Computed values

When cubic Rh3V (Pm-3m) (ε_[001] = -2.4%, uniaxial) is calculated with r2SCAN meta-GGA, the mass density is 11.21 g/cm3, the average nearest-neighbor distance ⟨d_NN⟩ is 2.647 Å, the shortest center-to-vertex distance in the V coordination polyhedron is 2.647 Å, the longest V bond length in the first coordination shell is 2.689 Å and the mean ε_trans is 0.784 %.